Simulation summary

- Cs2LiBiBr6 (space group Fm-3m, cubic): HSEsol magnetic moment 0.00 μB per atom
- Ba6La2Au3 (space group R-3m): DFT (PBEsol) magnetic moment 0.00 μB per atom
- K3LuBr6 (space group R-3c, rhombohedral): r2SCAN+rVV10 magnetic moment 0.00 μB per atom
- Cd2CrSbO6 (space group P2_1/c, monoclinic): DFT (PBE) magnetic moment 0.30 μB per atom